Calculated properties

[optB86b-vdW] Hf2ZrTa3Mn6 (space group No. 65) (remark: doubtful: it includes the strain energy of another functional's geometry): ΔH_mix relative to HfTaMn2 (P4/mmm) and ZrTaMn2 (P4/mmm) = 0.399 meV/atom